Computed values

Na2InAcF8 in P2/m by DFT (r2SCAN) -> Ac 5f PDOS per atom integrated over occupied states 0.4, normalized first moment of the occupied Ac 5f projected density of states about the VBM -1.74 eV, F 2p PDOS per atom integrated over occupied states 5.6, normalized first moment of the occupied F 2p projected density of states about the VBM -1.49 eV
Sc8As3PTe4 in R-3m by DFT (r2SCAN) -> Sc 3d PDOS per atom integrated over occupied states 1.9, scandium 3d band centre (filled states only, Fermi level at zero) -2.91 eV, As 4s PDOS per atom integrated over occupied states 1.6, arsenic 4s band centre (filled states only, Fermi level at zero) -11.54 eV, As 4p PDOS per atom integrated over occupied states 4.1, arsenic 4p band centre (filled states only, Fermi level at zero) -3.44 eV